Calculated properties

Task: estimate the DFT (r2SCAN) result for SnNbSe₂ (#187).
Answer: nearest neighbours (Nb–Se) 2.59 Å and nearest neighbours (Sn–Se) 2.94 Å

Q: What does r²SCAN+U give for BaCu₂Si₂O₇ (#62)?
A: The nearest neighbours (Si–O) is 1.61 Å, the nearest neighbours (Cu–O) is 1.92 Å and the nearest neighbours (Ba–O) is 2.72 Å.

Q: What does DFT (r2SCAN) give for La₃Ag₃In (#12)?
A: The nearest neighbours (Ag–In) is 2.75 Å, the nearest neighbours (Ag–Ag) is 2.82 Å and the nearest neighbours (La–Ag) is 3.27 Å.

Task: estimate the DFT (r2SCAN) result for V₅CrRu₄ (#123).
Answer: nearest neighbours (V–Cr) 2.53 Å and nearest neighbours (V–Ru) 2.58 Å

Q: What does DFT (r2SCAN) give for BaCa₂Mg₂In₂ (#166)?
A: The nearest neighbours (Mg–In) is 2.97 Å, the nearest neighbours (Ca–In) is 3.29 Å and the nearest neighbours (Ba–Mg) is 3.88 Å.

Task: estimate the DFT (r2SCAN) result for La2YNi (Cmcm).
Answer: nearest neighbours (Y–Ni) 2.76 Å and nearest neighbours (La–Ni) 2.80 Å

Q: What does DFT (r2SCAN) give for ZrTi₂GaN (#123)?
A: The nearest neighbours (Ti–N) is 2.04 Å, the nearest neighbours (Zr–N) is 2.27 Å and the nearest neighbours (Zr–Ga) is 2.88 Å.

Task: estimate the DFT (r2SCAN) result for Ca₃Cu₇Ag₂ (#166).
Answer: nearest neighbours (Cu–Cu) 2.56 Å, nearest neighbours (Cu–Ag) 2.66 Å, nearest neighbours (Ca–Cu) 2.98 Å and nearest neighbours (Ca–Ag) 3.02 Å

Q: What does DFT (r2SCAN) give for K₂Be(SeO₄)₂·2H₂O (#14)?
A: The nearest neighbours (H–O) is 0.98 Å, the nearest neighbours (Be–O) is 1.60 Å, the nearest neighbours (Se–O) is 1.63 Å and the nearest neighbours (K–O) is 2.66 Å.

Task: estimate the r²SCAN+rVV10 result for CsAg₂NbCl₈ (#2).
Answer: nearest neighbours (Nb–Cl) 2.35 Å, nearest neighbours (Ag–Cl) 2.50 Å and nearest neighbours (Cs–Cl) 3.52 Å

Q: What does DFT (r2SCAN) give for TiNb₃Al₄ (#31)?
A: The nearest neighbours (Al–Al) is 2.56 Å, the nearest neighbours (Ti–Al) is 2.60 Å and the nearest neighbours (Nb–Al) is 2.71 Å.

Task: estimate the DFT (r2SCAN) result for MgPd2Pt5 (I4/mmm).
Answer: nearest neighbours (Mg–Pt) 2.76 Å and nearest neighbours (Pd–Pt) 2.76 Å

Task: estimate the DFT (r2SCAN) result for CaSc₂SiN₄ (#63).
Answer: nearest neighbours (Si–N) 1.70 Å, nearest neighbours (Sc–N) 2.13 Å and nearest neighbours (Ca–N) 2.55 Å

Q: What does DFT (r2SCAN) give for TiRh (#123)?
A: The nearest neighbours (Ti–Rh) is 2.69 Å.

Task: estimate the DFT (r2SCAN) result for VPd₉Cu₂ (#123).
Answer: nearest neighbours (Pd–Cu) 2.70 Å, nearest neighbours (Pd–Pd) 2.72 Å and nearest neighbours (V–Pd) 2.72 Å

Task: estimate the DFT (r2SCAN) result for Ho₃AuO₆ (#2).
Answer: nearest neighbours (Au–O) 1.99 Å and nearest neighbours (Ho–O) 2.20 Å